First-principles data

crystal & system & theory & remark & result \\
\hline
amorphous oxide of Ga and Zn in the atomic ratio 1:5 & Zn atom (neighbours O at 1.97, 1.97 and 2.03 Å; H at 1.61 Å; nearest metal Zn at 2.76 Å; 1.61 Å from the defect) at interstitial H (charge -1; as H on metal; nearest metals Zn at 1.6 Å, Zn at 1.7 Å, Ga at 3.3 Å, Zn at 3.4 Å and Zn at 3.5 Å) & HSE06 on r2SCAN geometries & such values missed their lab check; a learned potential made the glass; usually not the lowest form at this charge; includes a lasting rearrangement of the glass & quadrupole coupling C_Q of ⁶⁷Zn 24.3 MHz; field-gradient asymmetry η 0.65 \\
amorphous oxide of Ga and Zn in the atomic ratio 1:2 & Zn atom (bonded to 4 O; 3.84 Å from the defect) at interstitial H (charge -1; as H on metal; nearest metals Zn at 1.7 Å, Zn at 1.7 Å, Zn at 2.6 Å, Ga at 2.7 Å and Zn at 2.7 Å) & DFT-r2SCAN & such values missed their lab check; a learned potential made the glass; usually not the lowest form at this charge & quadrupole coupling C_Q of ⁶⁷Zn 29.2 MHz; field-gradient asymmetry η 0.19 \\
amorphous oxide of In and Zn in the atomic ratio 1:2 & Zn atom (bonded to 4 O; 3.62 Å from the defect) at an O vacancy holding one H (charge -1; as H on metal; the missing O was bonded to 2 In and 2 Zn; nearest metals Zn at 1.9 Å, In at 1.9 Å, Zn at 2.4 Å, In at 2.6 Å and Zn at 3.0 Å) & LAK on r2SCAN geometries & such values missed their lab check; a learned potential made the glass; it may ionize in a larger cell; metals trap two of the electrons, and in HSE06 such forms are almost never as stable as charge +1 & quadrupole coupling C_Q of ⁶⁷Zn 22.3 MHz \\
amorphous oxide with a metal composition of In:Ga:Zn = 1:2:1 & Zn atom (bonded to 6 O; to 5 O without the defect; 2.33 Å from the defect) at interstitial H (charge -1; as a hydroxyl; nearest metals Zn at 2.3 Å, Zn at 2.4 Å, Zn at 2.6 Å, Ga at 2.8 Å and Ga at 3.5 Å) & LAK on r2SCAN geometries & such values missed their lab check; a learned potential made the glass; metals trap two of the electrons, and in HSE06 such forms are almost never as stable as charge +1; includes a lasting rearrangement of the glass & quadrupole coupling C_Q of ⁶⁷Zn -16.5 MHz \\
amorphous oxide of Ga and Zn in the atomic ratio 2:1 & Zn atom (bonded to 4 O at 1.94 to 2.01 Å), no defects, quench #4 & r2SCAN with semicore states & such values missed their lab check; a learned potential made the glass & quadrupole coupling C_Q of ⁶⁷Zn 9.4 MHz \\
amorphous oxide of In and Zn in the atomic ratio 1:3 & Zn atom (neighbours O at 1.86, 1.87 and 1.94 Å; nearest metal Zn at 3.03 Å; 2.13 Å from the defect) at an O vacancy (charge +2; the missing O was bonded to 1 In and 3 Zn; nearest metals Zn at 2.1 Å, Zn at 2.1 Å, In at 2.5 Å, Zn at 2.8 Å and In at 3.3 Å) & HSE06 on r2SCAN geometries & such values missed their lab check; a learned potential made the glass & quadrupole coupling C_Q of ⁶⁷Zn 53.8 MHz; field-gradient asymmetry η 0.47 \\
amorphous InGaZnO4 of low density (4.75 g/cm³) & Zn atom (bonded to 3 O; 2.50 Å from the defect) at two interstitial H from a split H2 (charge 0; as one H on metal and a hydroxyl; the metals nearest to either H are Zn at 1.6 Å, Ga at 2.5 Å, Zn at 2.5 Å, Ga at 3.2 Å and In at 3.7 Å) & DFT-r2SCAN & such values missed their lab check; a learned potential made the glass & quadrupole coupling C_Q of ⁶⁷Zn 54.8 MHz; field-gradient asymmetry η 0.16 \\
amorphous oxide of In and Zn in the atomic ratio 1:5 & Zn atom (bonded to 5 O at 1.94 to 2.21 Å), no defects, quench #4 & r2SCAN with semicore states & such values missed their lab check; a learned potential made the glass & quadrupole coupling C_Q of ⁶⁷Zn -17.6 MHz \\